Simulation summary

Crystal; Case; Theory; Remark; Shortest C(adsorbate)-Ru(surface) bond length [Å]
Pt(MeCp)Me3 adsorbed on Ru(0001), with a quarter layer of O in hcp hollows (2×2); coverage 0.99 × 10¹⁴ cm⁻², molecular state; rev-vdW-DF2; partly dissociated, with a bond stretched by over 18%; 2.21